| formula | space group | method | lattice constant a [Å] | lattice constant b [Å] | lattice constant c [Å] |
|---|---|---|---|---|---|
| ZrSnSe4 | P21/m | r2SCAN+D3(BJ) | 9.032 | 3.802 | 9.152 |